Computed values

Within HSE06 hybrid DFT, the (100) facet of orthorhombic AuAg4In (Cmmm) (film 4.1 angstroms in thickness) is found to have a calculated electronic band gap of 0.00 eV.
The (001) facet of tetragonal La3RhSe2 (I4/mmm) (film 8.9 angstroms in thickness) was studied in HSE06 hybrid DFT, where its calculated electronic band gap equals 0.00 eV.
Within DFT (PBEsol), LiSnBr3 (R3c) is found to have a calculated electronic band gap of 2.67 eV.
The (010) facet of monoclinic ordered Ba0.2Sr0.8O (C2/m) (film 7.3 angstroms in thickness) was studied in HISS, where its calculated electronic band gap equals 3.28 eV.
Within PBEsol+D3(BJ), GeC2Sn3Si2 (P1) is found to have a calculated electronic band gap of 0.38 eV.
The (100) surface of Ag4Zn5 (I4/mmm) (12.4 Å film) was studied in OFR2, where its calculated electronic band gap equals 0.00 eV.
Within HSE06 hybrid DFT, the (0001) facet of rhombohedral Ba6Sr8Ni (R-3) (film 13.9 angstroms in thickness) is found to have a calculated electronic band gap of 0.00 eV.
The (110) surface of NiMoO4 (Cmcm) (4.7 Å film) was studied in HSE06 hybrid DFT, where its calculated electronic band gap equals 3.30 eV. Experimentally, bulk NiMoO4 (C2/m) has a band gap of 2.0 eV.